When Ta3WS7Se (P3m1) is calculated with DFT (PBE) (remark: doubtful), the N(E) within ~0.4 eV of EF is 0.473 states/eV per atom. When MnMoN2 (P-6m2, hexagonal) (+2% biaxial strain in the (11-20) plane) is calculated with DFT (PBEsol), the N(E) within ~0.4 eV of EF is 0.465 states/eV per atom, the highest spin magnetic moment among all atomic sites is 2.159 μB, the energy relative to the unstrained structure is 15.09 meV/atom and the mean in-plane stress σ∥ (positive = tensile) is 12.72 GPa. We ran DFT (PBE) on W2TiVO8 (Pmmm, orthorhombic) (remark: doubtful) and found that its N(E) within ~0.4 eV of EF is 0.610 states/eV per atom. When HfTiCu2Ge2 (Cmcm) is calculated with DFT (PBEsol), the N(E) within ~0.4 eV of EF is 0.369 states/eV per atom and the total-energy difference E − E(ordered I4mm) is 0.784 meV/atom. We ran DFT (PBEsol) on Cs4V2S5 (Cm, monoclinic) (-2.4% biaxial strain in the (010) plane, other dimensions held) (remark: doubtful) and found that its N(E) within ~0.4 eV of EF is 0.360 states/eV per atom and its spin polarization P close to the Fermi level is 90.56 %. We ran DFT (PBEsol) on Ta2NbN3 (P-6m2, hexagonal) and found that its N(E) within ~0.4 eV of EF is 0.267 states/eV per atom and its total-energy difference E − E(ordered P63/mmc) is 1.823 meV/atom. When MoRuN2 (Cmc2_1, orthorhombic) (+1% biaxial strain in the (001) plane) is calculated with DFT (PBE), the N(E) within ~0.4 eV of EF is 0.652 states/eV per atom, the energy relative to the unstrained structure is 2.175 meV/atom and the mean in-plane stress σ∥ (positive = tensile) is 2.559 GPa. When Hf8Mo4CN3 (P-3m1, trigonal) is calculated with DFT (PBEsol), the N(E) within ~0.4 eV of EF is 0.852 states/eV per atom. When Co3NiSi8 (Pm-3m, cubic) (at 16 GPa) is calculated with DFT (PBEsol), the N(E) within ~0.4 eV of EF is 0.269 states/eV per atom. When TiGaAl (I4_1md, tetragonal) (+3% uniaxial strain along [001]) is calculated with DFT (PBEsol), the N(E) within ~0.4 eV of EF is 0.455 states/eV per atom, the energy relative to the unstrained structure is 7.716 meV/atom and the σ (uniaxial, tension positive) is 5.566 GPa. We ran DFT (LDA) on TaWSe4 (P-3m1, trigonal) and found that its N(E) within ~0.4 eV of EF is 0.339 states/eV per atom. When WMo2N3 (P-3m1, trigonal) (+2% uniaxial strain along [0001], other dimensions held) is calculated with DFT (PBE), the N(E) within ~0.4 eV of EF is 0.502 states/eV per atom. We ran RPBE on Mn2Rh2SbAs3 (Pm, monoclinic) and found that its N(E) within ~0.4 eV of EF is 0.595 states/eV per atom and its highest spin magnetic moment among all atomic sites is 1.792 μB. When WAl4 (Cm, monoclinic) (+1% uniaxial strain along [001]) is calculated with DFT (PBE) (remark: doubtful), the N(E) within ~0.4 eV of EF is 0.279 states/eV per atom. When Ru2CoNiSi8 (R3m, rhombohedral) (at 8 GPa) is calculated with DFT (PBE), the N(E) within ~0.4 eV of EF is 0.336 states/eV per atom. We ran DFT (LDA) on HfMo5CN5 (P3m1) and found that its N(E) within ~0.4 eV of EF is 0.414 states/eV per atom. When HfMo2ReS8 (P3m1) (-1.5% uniaxial strain along [0001]) is calculated with PBE+D3(BJ), the N(E) within ~0.4 eV of EF is 0.268 states/eV per atom, the spin polarization P close to the Fermi level is 13.43 %, the highest spin magnetic moment among all atomic sites is 0.381 μB, the energy relative to the unstrained structure is 1.186 meV/atom and the σ (uniaxial, tension positive) is -1.134 GPa. We ran DFT (LDA) on Ta (I4/mmm, tetragonal) and found that its N(E) within ~0.4 eV of EF is 1.085 states/eV per atom. We ran DFT (PBE) on TaNb5C6 (P-6, hexagonal) and found that its N(E) within ~0.4 eV of EF is 0.537 states/eV per atom. We ran optB88-vdW on Cu2STe (Cm, monoclinic) (on the lattice of Mn2STe) and found that its N(E) within ~0.4 eV of EF is 0.885 states/eV per atom. When PtSi5C5Sn (P3m1, trigonal) (+2.4% uniaxial strain along [1-100]) is calculated with DFT (PBEsol), the N(E) within ~0.4 eV of EF is 0.130 states/eV per atom, the energy relative to the unstrained structure is 6.138 meV/atom and the σ (uniaxial, tension positive) is 6.718 GPa. When W4GeSi7 (Pm, monoclinic) (-0.8% biaxial strain in the (001) plane) is calculated with DFT (PBEsol), the N(E) within ~0.4 eV of EF is 0.143 states/eV per atom. When Nb6C5N (C2/m) is calculated with DFT (r2SCAN), the N(E) within ~0.4 eV of EF is 0.341 states/eV per atom. We ran DFT (LDA) on Ti3Mo3Co7 (R3m, rhombohedral) and found that its N(E) within ~0.4 eV of EF is 1.168 states/eV per atom. When NbWS3Te (Pmm2, orthorhombic) (+2.4% uniaxial strain along [001]) is calculated with vdW-DF-cx (remark: doubtful), the N(E) within ~0.4 eV of EF is 0.446 states/eV per atom. When CrTaTe4 (P2/m, monoclinic) (spins alternating (100) planes) is calculated with rev-vdW-DF2, the N(E) within ~0.4 eV of EF is 0.426 states/eV per atom, the highest spin magnetic moment among all atomic sites is 2.658 μB and the energy relative to the FM-initialized state is -22.02 meV per Cr atom. We ran DFT (LDA) on W2Sn2SeTe7 (Pm) and found that its N(E) within ~0.4 eV of EF is 0.543 states/eV per atom. We ran DFT (r2SCAN) on LaRu4P12 (Im-3) (-1% uniaxial strain along [001]) and found that its N(E) within ~0.4 eV of EF is 0.202 states/eV per atom, its energy relative to the unstrained structure is 1.264 meV/atom and its σ (uniaxial, tension positive) is -2.652 GPa. When Nb2TaVO8 (Cmm2, orthorhombic) is calculated with DFT (PBEsol) (remark: not the ground state), the N(E) within ~0.4 eV of EF is 0.475 states/eV per atom, the spin polarization P close to the Fermi level is 26.72 % and the highest spin magnetic moment among all atomic sites is 1.550 μB. We ran DFT (LDA) on NaSb3O9 (P6/mmm) (-1% biaxial strain in the (0001) plane) (remark: doubtful) and found that its N(E) within ~0.4 eV of EF is 0.509 states/eV per atom. We ran DFT (PBE) on MgSnO2 (P3m1, trigonal) (on the lattice of MgZnO2) and found that its N(E) within ~0.4 eV of EF is 0.075 states/eV per atom. When CsW3Cl9 (P-3, trigonal) (+1.6% biaxial strain in the (0001) plane) is calculated with TPSS (remark: doubtful: the average over energy may be far from the value at the Fermi level itself, and can even change the other way), the N(E) within ~0.4 eV of EF is 0.399 states/eV per atom.